First-principles data

Pd3Zn2Al2 [R-3m], (0001) surface, 6.8 Å film by WC => density of states N(E) averaged over approximately EF ± 0.2 eV 0.448 states/eV per atom
Pt2CuIn4 [R-3m], (10-11) surface, 3.7 Å film by HSEsol => density of states N(E) averaged over approximately EF ± 0.2 eV 0.468 states/eV per atom
BaPtBi3 [Pmn21], (010) surface, 6.5 Å film by DFT (PBEsol) => density of states N(E) averaged over approximately EF ± 0.2 eV 0.722 states/eV per atom
(110) Y5IrZn4 surface [No. 123], slab thickness = 9.9 Å by DFT (r2SCAN) => density of states N(E) averaged over approximately EF ± 0.2 eV 0.752 states/eV per atom
(10-10) Y4Ag2ZnAl surface [No. 166], slab thickness = 7.3 Å by BEEF-vdW => density of states N(E) averaged over approximately EF ± 0.2 eV 1.097 states/eV per atom
(110) ScHf4Rh5 surface [No. 123], slab thickness = 4.6 Å by DFT (PBEsol) => density of states N(E) averaged over approximately EF ± 0.2 eV 0.690 states/eV per atom
BaCd [No. 221] by DFT (r2SCAN) => density of states N(E) averaged over approximately EF ± 0.2 eV 0.730 states/eV per atom, mean Fermi velocity ⟨vF⟩ 6.272 10⁵ m/s
HfTaS3Se [No. 6], 2D form, 2L by HSE06+D3(BJ) => density of states N(E) averaged over approximately EF ± 0.2 eV 0.311 states/eV per atom
(10-10) ZrRh3Ge2 surface [No. 194], slab thickness = 3.7 Å by DFT-LDA => density of states N(E) averaged over approximately EF ± 0.2 eV 0.755 states/eV per atom
(100) BaAuAgGe2 surface [No. 119], slab thickness = 9.1 Å by DFT (PBEsol) => density of states N(E) averaged over approximately EF ± 0.2 eV 0.458 states/eV per atom
SrMg2PtIn [No. 107] by DFT (r2SCAN) => density of states N(E) averaged over approximately EF ± 0.2 eV 0.502 states/eV per atom
(11-20) BaIrPdO6 surface [No. 149], slab thickness = 7.8 Å by DFT (PBEsol) (remark: doubtful) => density of states N(E) averaged over approximately EF ± 0.2 eV 0.698 states/eV per atom, spin polarization ratio near the Fermi energy -14.66 %